Calculated properties

DFT-r2SCAN gives an In atom (bonded to 6 O; 2.67 Å from the defect) at interstitial H (charge -1; as a hydroxyl; nearest metals Ga at 2.5 Å, In at 2.7 Å, In at 2.9 Å, In at 2.9 Å and Zn at 3.0 Å) in non-crystalline InGaZnO4 (remark: such values missed their lab check, which had only other elements; a learned potential made the glass; it may ionize in a larger cell; metals trap two of the electrons, and in HSE06 such forms are almost never as stable as charge +1; includes a lasting rearrangement of the glass) a ¹¹⁵In quadrupolar coupling constant C_Q of -213 MHz and an electric field gradient asymmetry parameter of 0.81.